Calculated properties

With r2SCAN+rVV10, we obtain for Sn$_2$BaSb$_2$ (I4/mmm) a R(450 nm) of 55 %, a R(550 nm) of 53 %, a R(633 nm) of 55 % and a R(650 nm) of 54 %.

Calculations on Al$_{10}$Pd$_2$La (Fmmm) with DFT (r2SCAN) yield a R(450 nm) of 68 %, a R(550 nm) of 71 %, a R(633 nm) of 72 % and a R(650 nm) of 72 %.

Calculations on Ga$_3$Pt$_2$Mg$_2$ (C2/m) with DFT (r2SCAN) yield a R(450 nm) of 53 %, a R(550 nm) of 56 %, a R(633 nm) of 60 % and a R(650 nm) of 60 %.

With DFT (r2SCAN), we obtain for Al$_5$V$_2$Ge$_5$ (Cmcm) a R(450 nm) of 58 %, a R(550 nm) of 57 %, a R(633 nm) of 55 % and a R(650 nm) of 54 %.

With DFT (r2SCAN), we obtain for PdIrHfMg (F$\bar{4}$3m) a R(450 nm) of 36 %, a R(550 nm) of 41 %, a R(633 nm) of 59 % and a R(650 nm) of 62 %.

With r2SCAN+rVV10, we obtain for Y6Bi2TeSe3 (C2/m) a R(450 nm) of 31 %, a R(550 nm) of 28 %, a R(633 nm) of 30 % and a R(650 nm) of 31 %.

With DFT (r2SCAN), we obtain for In7Bi (I4/mmm) a R(450 nm) of 86 %, a R(550 nm) of 86 %, a R(633 nm) of 87 % and a R(650 nm) of 86 %.

With DFT (r2SCAN), we obtain for Al$_2$Ta$_3$C (P4$_1$32) a R(450 nm) of 49 %, a R(550 nm) of 52 %, a R(633 nm) of 56 % and a R(650 nm) of 57 %.